Compound; Space group; Method; Result
AlLiF4; C2/c; DFT-r2SCAN; valence-band separation Ev1 − Ev2 0.17 eV
Ta2Al3; Fdd2; DFT-r2SCAN; "n(Ta 5d) per atom summed over filled states 4.3; EF-referenced center of mass of the occupied Ta 5d partial DOS -2.54 eV; n(Al 3p) per atom summed over filled states 2.2; EF-referenced center of mass of the occupied Al 3p partial DOS -4.13 eV"